Relaxed structures from a DFT study of a neutral In atom on Si's site in clean Si(001)-2×1, strained by −1.5% in its plane

They can include metastable forms and reference structures, such as a clean host or a free molecule. Learned potentials proposed many of the starting structures, and made any amorphous part.

A slab (H32InSi223, net moment 1 μB), relaxed in r2SCAN+rVV10 with the first 64 atoms held:
256
Lattice="15.1441 0 0 0 15.1441 0 0 0 32.5" pbc="T T F"
H 1.122 1.893 6
H 2.664 1.893 6
H 4.908 1.893 6
H 6.45 1.893 6
H 8.694 1.893 6
H 10.236 1.893 6
H 12.48 1.893 6
H 14.022 1.893 6
H 1.122 5.679 6
H 2.664 5.679 6
H 4.908 5.679 6
H 6.45 5.679 6
H 8.694 5.679 6
H 10.236 5.679 6
H 12.48 5.679 6
H 14.022 5.679 6
H 1.122 9.465 6
H 2.664 9.465 6
H 4.908 9.465 6
H 6.45 9.465 6
H 8.694 9.465 6
H 10.236 9.465 6
H 12.48 9.465 6
H 14.022 9.465 6
H 1.122 13.251 6
H 2.664 13.251 6
H 4.908 13.251 6
H 6.45 13.251 6
H 8.694 13.251 6
H 10.236 13.251 6
H 12.48 13.251 6
H 14.022 13.251 6
Si 0 1.893 6.98
Si 3.786 1.893 6.98
Si 7.572 1.893 6.98
Si 11.358 1.893 6.98
Si 0 5.679 6.98
Si 3.786 5.679 6.98
Si 7.572 5.679 6.98
Si 11.358 5.679 6.98
Si 0 9.465 6.98
Si 3.786 9.465 6.98
Si 7.572 9.465 6.98
Si 11.358 9.465 6.98
Si 0 13.251 6.98
Si 3.786 13.251 6.98
Si 7.572 13.251 6.98
Si 11.358 13.251 6.98
Si 0 0 8.354
Si 3.786 0 8.354
Si 7.572 0 8.354
Si 11.358 0 8.354
Si 0 3.786 8.354
Si 3.786 3.786 8.354
Si 7.572 3.786 8.354
Si 11.358 3.786 8.354
Si 0 7.572 8.354
Si 3.786 7.572 8.354
Si 7.572 7.572 8.354
Si 11.358 7.572 8.354
Si 0 11.358 8.354
Si 3.786 11.358 8.354
Si 7.572 11.358 8.354
Si 11.358 11.358 8.354
Si 1.894 0 9.722
Si 5.68 -0.001 9.729
Si 9.465 0 9.722
Si 13.251 -0.001 9.729
Si 1.893 3.787 9.722
Si 5.679 3.786 9.729
Si 9.465 3.786 9.722
Si 13.25 3.786 9.729
Si 1.893 7.572 9.723
Si 5.68 7.571 9.73
Si 9.465 7.572 9.722
Si 13.251 7.571 9.73
Si 1.893 11.361 9.725
Si 5.68 11.358 9.73
Si 9.465 11.358 9.723
Si 13.25 11.357 9.729
Si 1.894 1.894 11.091
Si 5.681 1.893 11.104
Si 9.465 1.894 11.091
Si 13.249 1.893 11.104
Si 1.893 5.679 11.096
Si 5.68 5.678 11.107
Si 9.464 5.679 11.093
Si 13.25 5.678 11.107
Si 1.894 9.465 11.093
Si 5.681 9.464 11.105
Si 9.465 9.465 11.092
Si 13.25 9.464 11.106
Si 1.893 13.255 11.098
Si 5.681 13.251 11.106
Si 9.464 13.252 11.092
Si 13.249 13.251 11.106
Si 0.008 1.893 12.467
Si 3.781 1.894 12.469
Si 7.581 1.893 12.472
Si 11.348 1.895 12.472
Si 0.006 5.677 12.475
Si 3.78 5.676 12.475
Si 7.581 5.677 12.475
Si 11.348 5.678 12.474
Si 0.008 9.463 12.472
Si 3.78 9.463 12.472
Si 7.581 9.463 12.474
Si 11.35 9.466 12.473
Si 0.003 13.256 12.475
Si 3.783 13.251 12.477
Si 7.581 13.252 12.476
Si 11.347 13.254 12.473
Si 3.777 0.005 13.847
Si 7.582 0.003 13.849
Si 11.336 0.004 13.848
Si 15.141 0.007 13.849
Si 0.015 3.78 13.846
Si 3.781 3.782 13.848
Si 7.59 3.784 13.849
Si 11.346 3.786 13.85
Si 0.005 7.57 13.848
Si 3.773 7.571 13.847
Si 7.582 7.57 13.849
Si 11.338 7.572 13.847
Si 0.021 11.359 13.842
Si 3.784 11.355 13.848
Si 7.591 11.357 13.847
Si 11.348 11.361 13.846
Si 5.681 0.01 15.203
Si 13.232 0.025 15.204
Si 1.898 3.773 15.242
Si 5.687 3.782 15.2
Si 13.254 3.785 15.195
Si 1.889 7.563 15.241
Si 5.677 7.569 15.199
Si 13.24 7.575 15.197
Si 1.902 11.35 15.243
Si 5.69 11.354 15.199
Si 9.47 11.359 15.249
Si 13.259 11.37 15.186
Si 1.887 15.135 15.23
Si 9.458 0.009 15.253
Si 9.468 3.786 15.254
Si 9.46 7.57 15.251
Si 13.249 9.48 16.548
Si 13.26 13.267 16.547
Si 1.885 1.872 16.618
Si 5.69 1.899 16.581
Si 9.458 1.899 16.649
Si 13.214 1.913 16.589
Si 1.894 5.667 16.622
Si 5.681 5.674 16.562
Si 9.461 5.678 16.639
Si 13.249 5.676 16.555
Si 1.898 9.453 16.625
Si 5.691 9.459 16.567
Si 9.466 9.464 16.635
Si 1.903 13.248 16.619
Si 5.683 13.253 16.554
Si 9.466 13.256 16.629
Si 3.812 1.854 17.957
Si 7.545 1.911 18.01
Si 11.357 1.942 18.03
Si 15.098 1.878 17.955
Si 3.819 5.649 17.963
Si 7.532 5.674 17.981
Si 11.396 5.68 17.97
Si 15.109 5.671 17.957
Si 3.828 9.437 17.965
Si 7.546 9.454 17.987
Si 11.4 9.49 17.966
Si 15.106 9.464 17.952
Si 3.828 13.236 17.964
Si 7.535 13.256 17.966
Si 11.406 13.281 17.951
Si 15.12 13.256 17.952
Si 3.792 3.74 19.32
Si 15.047 3.768 19.317
Si 3.878 7.538 19.336
Si 11.47 7.583 19.316
Si 15.116 7.569 19.322
Si 3.826 11.336 19.327
Si 7.497 11.364 19.34
Si 11.402 11.399 19.325
Si 15.083 11.362 19.316
Si 15.117 15.137 19.34
Si 11.435 0.011 19.354
Si 7.489 3.811 19.399
Si 11.31 3.853 19.43
Si 7.558 7.556 19.367
Si 3.879 15.117 19.353
Si 7.543 15.14 19.356
Si 9.492 0.056 20.619
Si 1.84 3.758 20.583
Si 1.921 7.567 20.582
Si 9.549 7.622 20.584
Si 1.877 11.345 20.588
Si 9.451 11.463 20.584
Si 1.927 15.136 20.602
Si 5.6 3.723 20.813
Si 13.217 3.769 20.806
Si 9.365 3.98 20.778
Si 5.711 7.515 20.831
Si 13.295 7.558 20.814
Si 5.649 11.321 20.813
Si 13.245 11.375 20.789
Si 5.721 15.105 20.849
Si 13.288 15.134 20.824
Si 9.467 1.97 21.947
Si 1.822 5.664 21.904
Si 1.913 9.454 21.945
Si 9.486 9.547 21.857
Si 1.901 13.236 21.938
Si 1.897 1.883 21.963
Si 9.462 13.318 22.011
Si 13.258 1.885 22.226
Si 5.566 5.597 22.204
Si 13.297 5.647 22.218
Si 9.459 5.95 22.197
Si 5.684 9.419 22.211
Si 13.313 9.48 22.179
Si 5.69 13.191 22.25
Si 13.263 13.237 22.238
Si 5.696 1.849 22.267
Si 3.588 5.75 23.426
Si 7.728 9.395 23.366
Si 11.311 9.456 23.383
Si 3.695 1.744 23.528
Si 7.732 1.775 23.494
Si 11.264 1.774 23.472
Si 0.096 1.994 23.51
Si 0.099 5.545 23.502
Si 3.706 9.308 23.504
Si 0.122 9.576 23.495
Si 0.116 13.124 23.493
Si 3.686 13.318 23.494
Si 11.287 13.366 23.538
Si 11.38 5.671 23.551
Si 7.639 12.93 23.581
In 7.223 5.118 24.114
Si 8.438 7.305 24.125
Si 2.764 3.741 24.236
Si 0.986 7.558 24.229
Si 2.802 11.31 24.24
Si 10.344 11.373 24.233
Si 8.613 14.9 24.186
Si 0.991 15.132 24.245
Si 10.351 3.716 24.31
Si 10.691 7.593 24.642
Si 10.799 0.005 25.014
Si 0.561 3.769 25.011
Si 3.198 7.513 24.972
Si 8.148 11.105 24.985
Si 0.591 11.346 25.002
Si 3.2 15.097 24.999
Si 8.324 3.196 25.339

A slab (H32InSi223, net moment 1 μB), relaxed in r2SCAN+rVV10 with the first 64 atoms held:
256
Lattice="15.1441 0 0 0 15.1441 0 0 0 32.5" pbc="T T F"
H 1.122 1.893 6
H 2.664 1.893 6
H 4.908 1.893 6
H 6.45 1.893 6
H 8.694 1.893 6
H 10.236 1.893 6
H 12.48 1.893 6
H 14.022 1.893 6
H 1.122 5.679 6
H 2.664 5.679 6
H 4.908 5.679 6
H 6.45 5.679 6
H 8.694 5.679 6
H 10.236 5.679 6
H 12.48 5.679 6
H 14.022 5.679 6
H 1.122 9.465 6
H 2.664 9.465 6
H 4.908 9.465 6
H 6.45 9.465 6
H 8.694 9.465 6
H 10.236 9.465 6
H 12.48 9.465 6
H 14.022 9.465 6
H 1.122 13.251 6
H 2.664 13.251 6
H 4.908 13.251 6
H 6.45 13.251 6
H 8.694 13.251 6
H 10.236 13.251 6
H 12.48 13.251 6
H 14.022 13.251 6
Si 0 1.893 6.98
Si 3.786 1.893 6.98
Si 7.572 1.893 6.98
Si 11.358 1.893 6.98
Si 0 5.679 6.98
Si 3.786 5.679 6.98
Si 7.572 5.679 6.98
Si 11.358 5.679 6.98
Si 0 9.465 6.98
Si 3.786 9.465 6.98
Si 7.572 9.465 6.98
Si 11.358 9.465 6.98
Si 0 13.251 6.98
Si 3.786 13.251 6.98
Si 7.572 13.251 6.98
Si 11.358 13.251 6.98
Si 0 0 8.354
Si 3.786 0 8.354
Si 7.572 0 8.354
Si 11.358 0 8.354
Si 0 3.786 8.354
Si 3.786 3.786 8.354
Si 7.572 3.786 8.354
Si 11.358 3.786 8.354
Si 0 7.572 8.354
Si 3.786 7.572 8.354
Si 7.572 7.572 8.354
Si 11.358 7.572 8.354
Si 0 11.358 8.354
Si 3.786 11.358 8.354
Si 7.572 11.358 8.354
Si 11.358 11.358 8.354
Si 5.68 0 9.73
Si 9.465 0 9.723
Si 13.251 0.001 9.73
Si 1.893 3.786 9.723
Si 5.679 3.787 9.729
Si 9.465 3.786 9.722
Si 13.251 3.787 9.73
Si 1.893 7.571 9.722
Si 5.68 7.572 9.729
Si 9.465 7.572 9.722
Si 13.251 7.572 9.729
Si 1.893 11.358 9.723
Si 5.679 11.358 9.729
Si 9.465 11.358 9.722
Si 13.25 11.358 9.729
Si 1.893 15.143 9.725
Si 1.894 1.894 11.094
Si 5.681 1.894 11.105
Si 9.465 1.894 11.092
Si 13.251 1.894 11.107
Si 1.893 5.679 11.094
Si 5.68 5.68 11.106
Si 9.465 5.679 11.092
Si 13.25 5.68 11.106
Si 1.894 9.464 11.092
Si 5.681 9.464 11.104
Si 9.465 9.464 11.092
Si 13.25 9.464 11.105
Si 1.893 13.249 11.098
Si 5.68 13.251 11.106
Si 9.463 13.25 11.092
Si 13.248 13.252 11.105
Si 0.008 1.895 12.474
Si 3.781 1.896 12.473
Si 7.581 1.894 12.474
Si 11.349 1.895 12.474
Si 0.007 5.681 12.473
Si 3.78 5.681 12.473
Si 7.581 5.68 12.474
Si 11.348 5.68 12.474
Si 0.007 9.463 12.47
Si 3.781 9.464 12.471
Si 7.581 9.463 12.473
Si 11.348 9.464 12.473
Si 0.002 13.247 12.474
Si 7.58 13.25 12.475
Si 3.782 13.252 12.476
Si 11.347 13.25 12.473
Si 0.011 -0.001 13.844
Si 3.778 0.004 13.847
Si 7.584 0 13.847
Si 11.34 0 13.845
Si 0.014 3.79 13.848
Si 3.781 3.789 13.848
Si 7.591 3.788 13.849
Si 11.347 3.788 13.849
Si 0.007 7.574 13.848
Si 3.773 7.573 13.848
Si 7.582 7.572 13.85
Si 11.337 7.572 13.849
Si 0.006 11.351 13.847
Si 3.783 11.355 13.846
Si 7.589 11.354 13.848
Si 11.343 11.356 13.847
Si 1.894 0.003 15.24
Si 5.682 0.002 15.201
Si 9.461 0.002 15.249
Si 1.899 3.795 15.243
Si 5.687 3.788 15.198
Si 13.252 3.79 15.198
Si 1.889 7.578 15.243
Si 5.677 7.571 15.201
Si 13.242 7.57 15.196
Si 5.689 11.349 15.2
Si 13.243 11.341 15.201
Si 1.895 11.363 15.231
Si 13.247 15.141 15.188
Si 9.469 3.79 15.253
Si 9.458 7.571 15.254
Si 9.467 11.352 15.252
Si 13.261 13.244 16.545
Si 1.893 1.899 16.619
Si 5.692 1.898 16.566
Si 9.468 1.896 16.635
Si 13.25 1.89 16.551
Si 1.894 5.688 16.629
Si 5.684 5.678 16.567
Si 9.463 5.681 16.644
Si 13.242 5.684 16.566
Si 13.219 9.449 16.578
Si 1.883 9.478 16.617
Si 5.683 9.458 16.573
Si 9.456 9.46 16.644
Si 5.688 13.246 16.556
Si 9.468 13.248 16.629
Si 1.908 13.251 16.619
Si 15.124 13.255 17.948
Si 3.823 1.9 17.955
Si 7.547 1.905 17.987
Si 11.401 1.894 17.968
Si 15.107 1.898 17.955
Si 3.823 5.697 17.969
Si 7.535 5.68 17.988
Si 11.389 5.683 17.987
Si 15.106 5.687 17.963
Si 11.363 9.425 18.013
Si 3.808 9.487 17.956
Si 7.537 9.451 17.998
Si 15.097 9.477 17.953
Si 3.834 13.25 17.967
Si 7.54 13.243 17.97
Si 11.407 13.24 17.951
Si 3.875 0.007 19.326
Si 15.133 0.001 19.32
Si 3.816 3.793 19.326
Si 11.397 3.785 19.349
Si 15.055 3.789 19.329
Si 3.837 7.606 19.329
Si 15.082 7.59 19.323
Si 11.402 11.353 19.334
Si 15.082 11.37 19.324
Si 7.552 15.139 19.337
Si 11.463 15.131 19.319
Si 7.517 3.796 19.377
Si 11.357 7.532 19.428
Si 7.526 7.556 19.388
Si 3.84 11.364 19.354
Si 7.501 11.354 19.356
Si 1.937 0.001 20.592
Si 1.858 3.779 20.58
Si 9.469 3.774 20.647
Si 1.886 7.585 20.583
Si 9.456 11.316 20.601
Si 1.878 11.36 20.597
Si 9.521 15.089 20.572
Si 5.712 0.007 20.807
Si 13.309 0.001 20.796
Si 5.639 3.804 20.811
Si 13.229 3.801 20.83
Si 9.41 7.448 20.759
Si 5.663 7.625 20.819
Si 13.265 7.587 20.823
Si 13.244 11.379 20.799
Si 5.67 11.364 20.855
Si 9.565 1.83 21.909
Si 1.914 1.895 21.943
Si 1.791 5.68 21.908
Si 1.908 9.467 21.948
Si 9.492 13.215 21.946
Si 1.912 13.254 21.945
Si 9.481 9.438 21.975
Si 5.667 1.908 22.206
Si 13.293 1.884 22.207
Si 9.453 5.521 22.201
Si 5.498 5.72 22.162
Si 13.251 5.708 22.242
Si 13.284 9.499 22.21
Si 5.697 13.28 22.246
Si 13.277 13.264 22.218
Si 5.725 9.485 22.3
Si 7.703 1.965 23.389
Si 3.555 5.816 23.43
Si 3.698 1.793 23.511
Si 11.322 1.804 23.47
Si 0.119 2.007 23.491
Si 0.068 5.571 23.505
Si 3.695 9.36 23.512
Si 11.313 9.42 23.488
Si 0.115 9.589 23.497
Si 0.118 13.148 23.493
Si 7.706 13.239 23.495
Si 3.699 13.371 23.508
Si 11.293 13.385 23.49
Si 11.328 5.787 23.579
Si 7.745 9.732 23.572
In 7.197 5.926 24.024
Si 1.007 0.008 24.241
Si 8.693 0.06 24.2
Si 2.764 3.793 24.222
Si 0.979 7.575 24.241
Si 2.795 11.367 24.245
Si 8.611 3.907 24.258
Si 10.388 11.41 24.251
Si 8.745 7.852 24.451
Si 10.886 3.765 24.664
Si 3.217 0.008 25.002
Si 10.883 0.03 24.99
Si 0.561 3.786 24.995
Si 3.191 7.564 24.991
Si 10.972 7.662 25.006
Si 0.583 11.37 24.998
Si 8.186 11.516 25.048
